* Ta2Si (space group #62): r2SCAN meta-GGA density 13.30 g/cm³, energy above competing phases 29 meV/atom, cohesive energy 7.44 eV/atom, states at Fermi level 0.31 per eV per atom [measured: Ta2Si (C16, I4/mcm): density 13.5 g/cm³]
* Ba3PdCd3 (space group #44): r2SCAN meta-GGA density 5.69 g/cm³, energy above competing phases 17 meV/atom, cohesive energy 2.34 eV/atom, states at Fermi level 0.71 per eV per atom